DFT results

Compound	Space group	Case	Theory	Remark	Result
alpha-Al2O3	R-3c, no. 167	vanadium incorporated on the aluminum sublattice, charge +2, no free-carrier scattering, 1e20 defects/cm³	HSE06 (partly with r²SCAN force constants) + T-matrix and Boltzmann transport	the same calculation in r2SCAN missed its lab check on dopants that give free carriers	mean phonon-defect scattering rate from the mass change alone (2 THz) 0.063 ns⁻¹; mean phonon-defect scattering rate from the mass change alone (3 THz) 0.38 ns⁻¹; mean phonon-defect scattering rate from the mass change alone (4 THz) 1.6 ns⁻¹; mean phonon-defect scattering rate from the mass change alone (6 THz) 25 ns⁻¹; mean phonon-defect scattering rate from the mass change alone (8 THz) 59 ns⁻¹; mean phonon-defect scattering rate from the mass change alone (12 THz) 29 ns⁻¹
4H-SiC	P63mc, no. 186	palladium incorporated on the silicon sublattice (Pd_Si), 4H polytype, hexagonal (h) Si site, charge +2, no free-carrier scattering, 1e20 defects/cm³	HSE06 (partly with r²SCAN force constants) + T-matrix and Boltzmann transport	the same calculation in r2SCAN missed its lab check on dopants that give free carriers; from a small supercell, whose images affect the defect strongly	mean phonon-defect scattering rate from the mass change alone (2 THz) 0.70 ns⁻¹; mean phonon-defect scattering rate from the mass change alone (3 THz) 5.1 ns⁻¹; mean phonon-defect scattering rate from the mass change alone (4 THz) 31 ns⁻¹; mean phonon-defect scattering rate from the mass change alone (6 THz) 360 ns⁻¹; mean phonon-defect scattering rate from the mass change alone (8 THz) 86 ns⁻¹; mean phonon-defect scattering rate from the mass change alone (12 THz) 64 ns⁻¹
wurtzite GaN	P63mc	Cu on Ga's site, neutral, 2 unpaired electrons, 1e20 defects/cm³	PBEsol (partly with r²SCAN force constants) + T-matrix and Boltzmann transport	the same calculation in r2SCAN missed its lab check; leaves out scattering by the defect's spin or reorientation; rough, as its electronic state depends on the k-points; sensitive to a small gap between the defect's levels	mean phonon-defect scattering rate from the mass change alone (1 THz) 0.00038 ns⁻¹; mean phonon-defect scattering rate from the mass change alone (1.5 THz) 0.0020 ns⁻¹; mean phonon-defect scattering rate from the mass change alone (2 THz) 0.0067 ns⁻¹; mean phonon-defect scattering rate from the mass change alone (3 THz) 0.042 ns⁻¹; mean phonon-defect scattering rate from the mass change alone (4 THz) 0.25 ns⁻¹; mean phonon-defect scattering rate from the mass change alone (6 THz) 1.2 ns⁻¹
zincite (ZnO)	-	nitrogen incorporated on the oxygen sublattice (N_O), charge +1, 2 unpaired electrons, no free-carrier scattering, 1e20 defects/cm³	HSE06 (partly with r²SCAN force constants) + T-matrix and Boltzmann transport	the same calculation in r2SCAN missed its lab check on dopants that give free carriers; leaves out scattering by the defect's spin or reorientation; from a small supercell, whose images affect the defect strongly; the longest shear waves are probably too slow	mean phonon-defect scattering rate from the mass change alone (0.5 THz) 9.8e-06 ns⁻¹; mean phonon-defect scattering rate from the mass change alone (1 THz) 0.00014 ns⁻¹
ZnInGaO4	R3m	Ag on Ga's site, ordered model, neutral, 1e20 defects/cm³	PBEsol (partly with r²SCAN force constants) + T-matrix and Boltzmann transport	the same calculation in r2SCAN missed its lab check; the real, disordered material conducts heat much less well	mean phonon-defect scattering rate from the mass change alone (0.5 THz) 0.0020 ns⁻¹; mean phonon-defect scattering rate from the mass change alone (1 THz) 0.033 ns⁻¹; mean phonon-defect scattering rate from the mass change alone (1.5 THz) 0.20 ns⁻¹; mean phonon-defect scattering rate from the mass change alone (2 THz) 0.58 ns⁻¹; mean phonon-defect scattering rate from the mass change alone (3 THz) 1.6 ns⁻¹; mean phonon-defect scattering rate from the mass change alone (4 THz) 16 ns⁻¹
monoclinic HfO2	P21/c	Er on Hf's site, charge -1, no free-carrier scattering, 1e20 defects/cm³	r²SCAN + T-matrix and Boltzmann transport	this method missed its lab check on dopants that give free carriers; the host's anharmonic force constants fit less well than usual	mean phonon-defect scattering rate from the mass change alone (1.5 THz) 0.0052 ns⁻¹; mean phonon-defect scattering rate from the mass change alone (2 THz) 0.020 ns⁻¹; mean phonon-defect scattering rate from the mass change alone (3 THz) 0.18 ns⁻¹; mean phonon-defect scattering rate from the mass change alone (4 THz) 0.60 ns⁻¹; mean phonon-defect scattering rate from the mass change alone (6 THz) 0.80 ns⁻¹; mean phonon-defect scattering rate from the mass change alone (8 THz) 0.34 ns⁻¹
zinc blende ZnSe	-	aluminum incorporated on the zinc sublattice (Al_Zn), charge +1, no free-carrier scattering, 1e20 defects/cm³	r²SCAN + T-matrix and Boltzmann transport	this method missed its lab check on dopants that give free carriers	mean phonon-defect scattering rate from the mass change alone (0.5 THz) 0.0061 ns⁻¹; mean phonon-defect scattering rate from the mass change alone (1 THz) 0.12 ns⁻¹; mean phonon-defect scattering rate from the mass change alone (1.5 THz) 0.94 ns⁻¹; mean phonon-defect scattering rate from the mass change alone (2 THz) 6.2 ns⁻¹; mean phonon-defect scattering rate from the mass change alone (3 THz) 41 ns⁻¹
diamond cubic Si	Fd-3m	Ir on Si's site, charge -1, no free-carrier scattering, 1e20 defects/cm³	r²SCAN + T-matrix and Boltzmann transport	this method missed its lab check on dopants that give free carriers; rough, as its electronic state depends on the k-points	mean phonon-defect scattering rate from the mass change alone (1 THz) 1.2 ns⁻¹; mean phonon-defect scattering rate from the mass change alone (1.5 THz) 11 ns⁻¹; mean phonon-defect scattering rate from the mass change alone (2 THz) 120 ns⁻¹; mean phonon-defect scattering rate from the mass change alone (3 THz) 160 ns⁻¹; mean phonon-defect scattering rate from the mass change alone (4 THz) 77 ns⁻¹; mean phonon-defect scattering rate from the mass change alone (6 THz) 74 ns⁻¹
α-Ge	-	substitutional nickel impurity (Ni_Ge), neutral, 1e20 defects/cm³	PBEsol (partly with r²SCAN force constants) + T-matrix and Boltzmann transport	the same calculation in r2SCAN missed its lab check; rough, as its electronic state depends on the k-points; the host's gap nearly or wholly closes in this functional; rough, as an atom is too loosely held to be harmonic; the force constants are rough	mean phonon-defect scattering rate from the mass change alone (0.5 THz) 0.00051 ns⁻¹; mean phonon-defect scattering rate from the mass change alone (1 THz) 0.0095 ns⁻¹; mean phonon-defect scattering rate from the mass change alone (1.5 THz) 0.081 ns⁻¹; mean phonon-defect scattering rate from the mass change alone (2 THz) 0.63 ns⁻¹; mean phonon-defect scattering rate from the mass change alone (3 THz) 1.6 ns⁻¹; mean phonon-defect scattering rate from the mass change alone (4 THz) 0.34 ns⁻¹